AgMnCrS4 (Imma), at 600 kelvin by r2SCAN (remark: metallic, and in good metals electrons carry most of the heat; the lattice part leaves out scattering by electrons, so may be too high) => κ_lat 2.7 W/m·K, isotopically pure κph 2.7 W/m·K, phonon thermal conductivity for a grain size of 100 nm 2.1 W/m·K, thermal diffusivity of the lattice 1.3 mm²/s, volumetric specific heat at constant volume 2.16 MJ/(m³ K), heat-capacity-weighted phonon–phonon linewidth in per cent of frequency 2.5